Crystal; Space group; Functional; Result
As2K2P; Fmmm; r²SCAN+rVV10; "me* (DOS) 1.3 m_0; 300 K effective density of conduction-band states NC 3.7e+19 cm^-3; E_CB2 − E_CB1 0.11 eV; hole effective mass mh* 0.59 m_0; hole density-of-states effective mass 0.68 m_0; valence band effective density of states Nv at 300 K 1.4e+19 cm^-3"
Ca6SSe5; C2/m; r²SCAN+rVV10; "me* (DOS) 1.0 m_0; 300 K effective density of conduction-band states NC 2.6e+19 cm^-3; E_CB2 − E_CB1 0.62 eV; hole effective mass mh* 0.77 m_0; hole density-of-states effective mass 1.4 m_0; valence band effective density of states Nv at 300 K 4.1e+19 cm^-3"
blue vitriol (CuSO4·5H2O); -; r²SCAN+rVV10; "me* (DOS) 14 m_0; 300 K effective density of conduction-band states NC 1.3e+21 cm^-3; splitting between the lowest CB and the next like-spin CB 0.11 eV; spin splitting between the conduction band edges 3.08 eV; hole effective mass mh* 35 m_0; hole density-of-states effective mass 11 m_0"
AlVO4; C2221; r²SCAN; "me* (DOS) 7.1 m_0; 300 K effective density of conduction-band states NC 4.7e+20 cm^-3; E_CB2 − E_CB1 0.00 eV; hole effective mass mh* 2.1 m_0; hole density-of-states effective mass 12 m_0; valence band effective density of states Nv at 300 K 9.8e+20 cm^-3"
FeGeK2Te4; I-42m; r²SCAN+rVV10; "me* (DOS) 0.24 m_0; 300 K effective density of conduction-band states NC 2.9e+18 cm^-3; splitting between the lowest CB and the next like-spin CB 2.68 eV; spin splitting between the conduction band edges 0.25 eV; hole effective mass mh* 1.1 m_0; hole density-of-states effective mass 4.9 m_0"
BeCe3CrS7; P6_3; r²SCAN; "me* (DOS) 3.9 m_0; 300 K effective density of conduction-band states NC 1.9e+20 cm^-3; splitting between the lowest CB and the next like-spin CB 0.00 eV; spin splitting between the conduction band edges 0.11 eV; hole density-of-states effective mass 24 m_0; valence band effective density of states Nv at 300 K 3e+21 cm^-3"
Ba2Gd2Si4O13; C2/c; r²SCAN; "me* (DOS) 32 m_0; 300 K effective density of conduction-band states NC 4.5e+21 cm^-3; splitting between the lowest CB and the next like-spin CB 0.00 eV; hole effective mass mh* 11 m_0; hole density-of-states effective mass 9.4 m_0; valence band effective density of states Nv at 300 K 7.2e+20 cm^-3"
Li2EuSiSe4; I-42m; r²SCAN; "me* (DOS) 0.40 m_0; 300 K effective density of conduction-band states NC 6.4e+18 cm^-3; splitting between the lowest CB and the next like-spin CB 1.02 eV; separation of the two highest valence bands in the VBM spin channel 0.00 eV"
Rb3CuO2; P21/c; r²SCAN; "me* (DOS) 0.76 m_0; 300 K effective density of conduction-band states NC 1.7e+19 cm^-3; E_CB2 − E_CB1 0.76 eV; hole effective mass mh* 36 m_0; hole density-of-states effective mass 23 m_0; valence band effective density of states Nv at 300 K 2.7e+21 cm^-3"
GaLiNa2P2; Cmce; r²SCAN; "me* (DOS) 2.0 m_0; 300 K effective density of conduction-band states NC 7.2e+19 cm^-3; E_CB2 − E_CB1 0.00 eV; hole effective mass mh* 0.74 m_0; hole density-of-states effective mass 1.2 m_0; valence band effective density of states Nv at 300 K 3.1e+19 cm^-3"
K2O14Pu3Te2; P-1; r²SCAN; "me* (DOS) 14 m_0; 300 K effective density of conduction-band states NC 1.3e+21 cm^-3; splitting between the lowest CB and the next like-spin CB 0.00 eV; spin splitting between the conduction band edges 0.38 eV; hole effective mass mh* 4.7 m_0; hole density-of-states effective mass 6.2 m_0"
InO6TeY; P-31c; r²SCAN; "me* (DOS) 0.42 m_0; 300 K effective density of conduction-band states NC 6.8e+18 cm^-3; E_CB2 − E_CB1 1.15 eV; hole effective mass mh* 7.6 m_0; hole density-of-states effective mass 14 m_0; valence band effective density of states Nv at 300 K 1.3e+21 cm^-3"